At the DFT (r2SCAN) level, TiTaN (P2/m) shows a density of 10.59 g/cm³, an energy above competing phases of 48 meV/atom, a cohesive energy of 7.07 eV/atom and a states at Fermi level of 0.30 per eV per atom.